Simulation summary

Within DFT-PBEsol, Ru in fcc Rh: grain-boundary diffusion, Σ9 (221)[11̄0] symmetric tilt (remark: the same calculation in r2SCAN missed its lab check) is found to have an energy of the substitutional Ru above the most stable state of Ru there of 0.00 eV, an energy of the pair of substitutional Ru and a vacancy on Rh sites above the most stable state of Ru there of 1.62 eV and an energy of the Ru interstitial or interstitialcy above the most stable state of Ru there of 2.17 eV. Within DFT-PBEsol, Ru diffusion along the coincidence interface of Cu(111) with Ru(0001) (13:12 interface supercell, azimuthal rotation 16.1°, misfit strain of -2.7% and -2.7% taken up by Ru) (remark: the same calculation in r2SCAN missed its lab check; an idealized interface) is found to have an energy of the substitutional Ru above the most stable state of Ru there of 0.00 eV and an energy of the pair of substitutional Ru and a vacancy on Cu sites above the most stable state of Ru there of 0.89 eV. Ru diffusion in bulk fcc Ir was studied in DFT-PBEsol (remark: the same calculation in r2SCAN missed its lab check), where its energy of the substitutional Ru above the most stable state of Ru there equals 0.00 eV.